DFT results

Q: What does HSE06 ΔSCF on r2SCAN geometries give for a metal with a share of the trapped electrons at an O vacancy (charge 0) in a-InGaZnO (In:Ga:Zn = 1:4:1) (remark: not checked against measurements; a learned potential made the glass; some sites may ionize in a larger cell; some sites include a lasting rearrangement of the glass)?
A: The In 3d XPS binding-energy shift from the element's average in the defect-free film (mean over 10 In-occupied sites) is -0.35 eV, the lowest shift in In 3d core-electron binding energy (ΔCEBE) among 10 indium sites, measured from the indium mean in the defect-free film is -1.38 eV, the In 3d chemical shift with respect to the average In 3d binding energy in the defect-free film, highest of 10 sites where that atom is indium is 0.11 eV and the 1σ of the In 3d CLS (N = 10 sites with In as that atom) is 0.44 eV.

Task: estimate the LAK ΔSCF on r2SCAN geometries result for an In atom (neighbours O at 2.12, 2.18, 2.29, 2.31 and 2.63 Å; H at 1.72 Å; nearest metal In at 3.38 Å; 1.72 Å from the defect) at interstitial H (charge -1; as H on metal; nearest metals In at 1.7 Å, In at 3.1 Å, In at 3.1 Å, In at 3.2 Å and In at 3.5 Å) in amorphous In2O3 (remark: not checked against measurements; a learned potential made the glass; usually not the lowest form at this charge; includes a lasting rearrangement of the glass; without the cell's charged background, about 0.2 eV higher per unit of positive charge).
Answer: ΔBE(In 3d) relative to the In mean in the defect-free film 0.00 eV

Task: estimate the HSE06 ΔSCF on r2SCAN geometries result for an In atom (neighbours O at 2.16, 2.19, 2.19 and 2.20 Å; H at 1.82 Å; nearest metal Ga at 3.37 Å; 1.82 Å from the defect) at interstitial H (charge -1; as H on metal; nearest metals In at 1.8 Å, Zn at 2.2 Å, In at 2.8 Å, In at 3.2 Å and In at 3.2 Å) in a-InGaZnO (In:Ga:Zn = 10:1:1) (remark: not checked against measurements; a learned potential made the glass; usually not the lowest form at this charge; includes a lasting rearrangement of the glass; without the cell's charged background, about 0.2 eV higher per unit of positive charge).
Answer: ΔBE(In 3d) relative to the In mean in the defect-free film 0.06 eV

Q: What does HSE06 ΔSCF on r2SCAN geometries give for an In atom (with a share of the trapped electrons; neighbours O at 2.13, 2.20, 2.37 and 2.42 Å; nearest metal Zn at 2.82 Å; 5.24 Å from the defect) at interstitial H (charge -1; as a hydroxyl; nearest metals Ga at 2.5 Å, In at 2.7 Å, In at 2.8 Å, In at 3.0 Å and Ga at 3.0 Å) in a-InGaZnO (In:Ga:Zn = 2:3:1) (remark: not checked against measurements; a learned potential made the glass; it may ionize in a larger cell; metals trap two of the electrons, and in HSE06 such forms are almost never as stable as charge +1; without the cell's charged background, about 0.2 eV higher per unit of positive charge)?
A: The ΔBE(In 3d) relative to the In mean in the defect-free film is -0.88 eV.

Task: estimate the HSE06 ΔSCF result for an In atom (bonded to 4 O at 2.03 to 2.22 Å; 2.9 Å from the defect's centre; 5.7 Å into the amorphous InGaZnO4 from the other interface) at an O vacancy with added Cl (charge +1; 6.4 Å into the amorphous InGaZnO4 from the interface) in a stack of amorphous SiO₂ on an amorphous InGaZnO₄ substrate (structural model 2) (remark: atoms' shifts narrowly missed their lab check; one small model of the interface; includes a wider rearrangement of the stack).
Answer: In 3d XPS peak shift toward higher binding energy from the average position inside the amorphous InGaZnO₄ before the defect is introduced 0.28 eV

Q: What does LAK ΔSCF on r2SCAN geometries give for an In atom (neighbours O at 2.07, 2.14, 2.16 and 2.33 Å; H at 1.81 Å; nearest metal Zn at 3.30 Å; 1.81 Å from the defect) at an O vacancy holding two H (charge +2; as one H on metal and a hydroxyl; the missing O was bonded to 3 In; nearest metals In at 1.9 Å, In at 2.2 Å, In at 2.7 Å, In at 3.1 Å and In at 3.3 Å) in amorphous In-Zn oxide (In:Zn = 5:1) (remark: not checked against measurements; a learned potential made the glass; without the cell's charged background, about 0.2 eV higher per unit of positive charge)?
A: The ΔBE(In 3d) relative to the In mean in the defect-free film is 0.63 eV.

Task: estimate the r2SCAN ΔSCF result for an In atom (with a share of the trapped electrons; neighbours O at 2.06, 2.13, 2.23 and 2.27 Å; nearest metal In at 2.71 Å; 2.03 Å from the defect) at an O vacancy with one H 3.7 Å away (charge -1; as H on metal; the missing O was bonded to 2 In and 1 Ga; the metals nearest to the vacant site are In at 2.0 Å, In at 2.0 Å, In at 3.4 Å, In at 3.4 Å and In at 3.5 Å) in amorphous indium-gallium oxide (3:1 In:Ga) (remark: not checked against measurements; a learned potential made the glass; metals trap two of the electrons, and in HSE06 such forms are almost never as stable as charge +1; without the cell's charged background, about 0.2 eV higher per unit of positive charge).
Answer: ΔBE(In 3d) relative to the In mean in the defect-free film -0.25 eV

Task: estimate the LAK ΔSCF on r2SCAN geometries result for an In atom (with a share of the trapped electrons; neighbours O at 2.12, 2.21, 2.23, 2.34 and 2.41 Å; nearest metal In at 2.78 Å; 2.61 Å from the defect) at interstitial H (charge -1; as a hydroxyl; nearest metals Ga at 2.4 Å, Ga at 2.6 Å, In at 2.6 Å, Ga at 2.7 Å and In at 3.0 Å) in amorphous In-Ga oxide (In:Ga = 1:2) (remark: not checked against measurements; a learned potential made the glass; metals trap two of the electrons, and in HSE06 such forms are almost never as stable as charge +1; without the cell's charged background, about 0.2 eV higher per unit of positive charge).
Answer: ΔBE(In 3d) relative to the In mean in the defect-free film -0.32 eV